transition-state theory with Eckart tunneling on ωB97M-V//ωB97X-D3(BJ) gives the gas-phase metathesis of IrCl₃ with SiH₃N(CH₃)₂ to form Ir(N(CH₃)₂)Cl₂ and SiH₃Cl (remark: not checked against measurements; needs a change of spin, so may be far slower; overstated, as the saddle lies below the reactants; strong spin-orbit coupling is left out) a log10 of the per-collision reaction probability at 100 °C for the triplet pathway in the high-pressure limit of 0.0, a log10 of the per-collision reaction probability at 200 °C for the triplet pathway in the high-pressure limit of 0.0, a log10 of the per-collision reaction probability at 300 °C for the triplet pathway in the high-pressure limit of -0.3 and a log10 of the per-collision reaction probability at 400 °C for the triplet pathway in the high-pressure limit of -1.1.

transition-state theory with Eckart tunneling on ωB97M-V//ωB97X-D3(BJ) gives the gas-phase proton-transfer reaction Nb(CH₃)₃Cl₂ + CH₃OH → Nb(CH₃O)(CH₃)₃Cl + HCl (remark: this method missed its lab check on rates) a base-10 logarithm of the high-pressure-limit probability of reaction per collision at 100 °C of -8.0, a base-10 logarithm of the high-pressure-limit probability of reaction per collision at 200 °C of -7.3, a base-10 logarithm of the high-pressure-limit probability of reaction per collision at 300 °C of -6.9 and a base-10 logarithm of the high-pressure-limit probability of reaction per collision at 400 °C of -6.5.

transition-state theory with Eckart tunneling on ωB97M-V//ωB97X-D3(BJ) predicts that the gas-phase oxidative addition Mo(EtCp)2 + Si2H6 → Mo(EtCp)2(SiH3)2 (remark: this method missed its lab check on rates; needs a change of spin, so may be far slower; may be far slower at low pressure; a path in another spin may be far faster) has a log10 of the per-collision reaction probability at 100 °C for the triplet pathway in the high-pressure limit of -12.4, a log10 of the per-collision reaction probability at 200 °C for the triplet pathway in the high-pressure limit of -11.0, a log10 of the per-collision reaction probability at 300 °C for the triplet pathway in the high-pressure limit of -10.1 and a log10 of the per-collision reaction probability at 400 °C for the triplet pathway in the high-pressure limit of -9.4.

transition-state theory with Eckart tunneling on ωB97M-V//ωB97X-D3(BJ) predicts that the gas-phase ligand exchange WH(O)F3 + BH3 → WH2(O)F2 + BH2F (remark: not checked against measurements; in ωB97M-V at 300 °C it's limited by collisions, so only an upper bound; overstated, as the saddle lies below the reactants) has a base-10 logarithm of the high-pressure-limit probability of reaction per collision at 100 °C of 0.0, a base-10 logarithm of the high-pressure-limit probability of reaction per collision at 200 °C of 0.0, a base-10 logarithm of the high-pressure-limit probability of reaction per collision at 300 °C of 0.0 and a base-10 logarithm of the high-pressure-limit probability of reaction per collision at 400 °C of -0.2.

transition-state theory with Eckart tunneling on ωB97M-V//ωB97X-D3(BJ) gives the vapor-phase addition of CH₃OH to the molybdenum complex Mo((CH₃)₃CN)2(N(CH₃)₂)2 to form Mo((CH₃)₃CNH)((CH₃)₃CN)(N(CH₃)₂)2(CH₃O) (remark: not checked against measurements; may be far slower at low pressure) a base-10 logarithm of the high-pressure-limit probability of reaction per collision at 100 °C of -12.8, a base-10 logarithm of the high-pressure-limit probability of reaction per collision at 200 °C of -11.6, a base-10 logarithm of the high-pressure-limit probability of reaction per collision at 300 °C of -10.7 and a base-10 logarithm of the high-pressure-limit probability of reaction per collision at 400 °C of -10.0.

transition-state theory with Eckart tunneling on ωB97M-V//ωB97X-D3(BJ) predicts that gas-phase abstraction from SiH₃N(CH₃)₂ by atomic oxygen to form SiH₃N(CH₂)(CH₃) and OH has a base-10 logarithm of the high-pressure-limit probability of reaction per collision at 100 °C of -2.3, a base-10 logarithm of the high-pressure-limit probability of reaction per collision at 200 °C of -2.4, a base-10 logarithm of the high-pressure-limit probability of reaction per collision at 300 °C of -2.4 and a base-10 logarithm of the high-pressure-limit probability of reaction per collision at 400 °C of -2.5.

transition-state theory with Eckart tunneling on ωB97M-V//ωB97X-D3(BJ) gives the gas-phase protolysis MoCl2F4 + HCl → MoCl3F3 + HF (remark: this method missed its lab check on rates) a base-10 logarithm of the high-pressure-limit probability of reaction per collision at 100 °C of -16.3, a base-10 logarithm of the high-pressure-limit probability of reaction per collision at 200 °C of -13.8, a base-10 logarithm of the high-pressure-limit probability of reaction per collision at 300 °C of -12.1 and a base-10 logarithm of the high-pressure-limit probability of reaction per collision at 400 °C of -10.9.

transition-state theory with Eckart tunneling on ωB97M-V//ωB97X-D3(BJ) predicts that the gas-phase protolysis WH2Cp2 + CH3CH2OH → WH2(CH3CH2O)Cp + CpH (remark: this method missed its lab check on rates; part of the path wasn't followed, so the barrier may be higher) has a base-10 logarithm of the high-pressure-limit probability of reaction per collision at 100 °C of -26.7, a base-10 logarithm of the high-pressure-limit probability of reaction per collision at 200 °C of -22.4, a base-10 logarithm of the high-pressure-limit probability of reaction per collision at 300 °C of -19.5 and a base-10 logarithm of the high-pressure-limit probability of reaction per collision at 400 °C of -17.5.

transition-state theory with Eckart tunneling on ωB97M-V//ωB97X-D3(BJ) gives the gas-phase protolysis MoCp2Cl2 + HCl → MoCpCl3 + CpH (remark: this method missed its lab check on rates; part of the path wasn't followed, so the barrier may be higher; needs a change of spin, so may be far slower; another path, which needs no crossing of spins, may set the rate) a log10 of the per-collision reaction probability at 100 °C for the triplet pathway in the high-pressure limit of -21.6, a log10 of the per-collision reaction probability at 200 °C for the triplet pathway in the high-pressure limit of -17.8, a log10 of the per-collision reaction probability at 300 °C for the triplet pathway in the high-pressure limit of -15.3 and a log10 of the per-collision reaction probability at 400 °C for the triplet pathway in the high-pressure limit of -13.5.

transition-state theory with Eckart tunneling on ωB97M-V//ωB97X-D3(BJ) gives SnCl₂ + GeH₄ → SnHCl + GeH₃Cl (gas-phase ligand exchange) (remark: not checked against measurements) a base-10 logarithm of the high-pressure-limit probability of reaction per collision at 100 °C of -17.4, a base-10 logarithm of the high-pressure-limit probability of reaction per collision at 200 °C of -14.6, a base-10 logarithm of the high-pressure-limit probability of reaction per collision at 300 °C of -12.7 and a base-10 logarithm of the high-pressure-limit probability of reaction per collision at 400 °C of -11.3.

transition-state theory with Eckart tunneling on ωB97M-V//ωB97X-D3(BJ) predicts that the gas-phase oxidative-addition pathway from Ir(CH₂CHCH₂)(CO)₂ + CH₃CH₂I to Ir(CH₂CHCH₂)(C₂H₅)I(CO)₂ (remark: this method missed its lab check on rates; may be far slower at low pressure; backside and radical paths weren't searched) has a base-10 logarithm of the high-pressure-limit probability of reaction per collision at 100 °C of -25.5, a base-10 logarithm of the high-pressure-limit probability of reaction per collision at 200 °C of -21.4, a base-10 logarithm of the high-pressure-limit probability of reaction per collision at 300 °C of -18.7 and a base-10 logarithm of the high-pressure-limit probability of reaction per collision at 400 °C of -16.7.

transition-state theory with Eckart tunneling on ωB97M-V//ωB97X-D3(BJ) predicts that the gas-phase proton-transfer reaction NiCl₂ + PH₃ → Ni(PH₂)Cl + HCl (remark: this method missed its lab check on rates) has a base-10 logarithm of the high-pressure-limit probability of reaction per collision at 100 °C of -14.4, a base-10 logarithm of the high-pressure-limit probability of reaction per collision at 200 °C of -11.9, a base-10 logarithm of the high-pressure-limit probability of reaction per collision at 300 °C of -10.3 and a base-10 logarithm of the high-pressure-limit probability of reaction per collision at 400 °C of -9.1.

transition-state theory with Eckart tunneling on ωB97M-V//ωB97X-D3(BJ) predicts that the gas-phase oxidative-addition pathway from Ir(CH₂CHCH₂)(CO)₂ + HI to IrH(CH₂CHCH₂)I(CO)₂ (remark: this method missed its lab check on rates; overstated, as the saddle lies below the reactants; may be far slower at low pressure) has a base-10 logarithm of the high-pressure-limit probability of reaction per collision at 100 °C of -2.9, a base-10 logarithm of the high-pressure-limit probability of reaction per collision at 200 °C of -3.2, a base-10 logarithm of the high-pressure-limit probability of reaction per collision at 300 °C of -3.4 and a base-10 logarithm of the high-pressure-limit probability of reaction per collision at 400 °C of -3.5.

transition-state theory with Eckart tunneling on ωB97M-V//ωB97X-D3(BJ) predicts that the gas-phase ligand exchange Rh(EtCp)(cod) + AlCl3 → Rh(cod)Cl + Al(EtCp)Cl2 (cod: 1,5-cyclooctadiene) (remark: not checked against measurements; in ωB97M-V at 300 °C it's limited by the products' separation, so only an upper bound; overstated, as the saddle lies below the reactants) has a base-10 logarithm of the high-pressure-limit probability of reaction per collision at 100 °C of -16.5, a base-10 logarithm of the high-pressure-limit probability of reaction per collision at 200 °C of -12.7, a base-10 logarithm of the high-pressure-limit probability of reaction per collision at 300 °C of -10.2 and a base-10 logarithm of the high-pressure-limit probability of reaction per collision at 400 °C of -8.4.

transition-state theory with Eckart tunneling on ωB97M-V//ωB97X-D3(BJ) gives the gas-phase protolysis GeH4 + PH3 → GeH3PH2 + H2 (remark: this method missed its lab check on rates) a base-10 logarithm of the high-pressure-limit probability of reaction per collision at 100 °C of -38.2, a base-10 logarithm of the high-pressure-limit probability of reaction per collision at 200 °C of -31.1, a base-10 logarithm of the high-pressure-limit probability of reaction per collision at 300 °C of -26.2 and a base-10 logarithm of the high-pressure-limit probability of reaction per collision at 400 °C of -22.7.

transition-state theory with Eckart tunneling on ωB97M-V//ωB97X-D3(BJ) gives the gas-phase proton-transfer reaction PtF₆ + HCl → PtClF₅ + HF (remark: this method missed its lab check on rates; overstated, as the saddle lies below the reactants; strong spin-orbit coupling is left out) a base-10 logarithm of the high-pressure-limit probability of reaction per collision at 100 °C of -1.7, a base-10 logarithm of the high-pressure-limit probability of reaction per collision at 200 °C of -1.7, a base-10 logarithm of the high-pressure-limit probability of reaction per collision at 300 °C of -1.7 and a base-10 logarithm of the high-pressure-limit probability of reaction per collision at 400 °C of -1.7.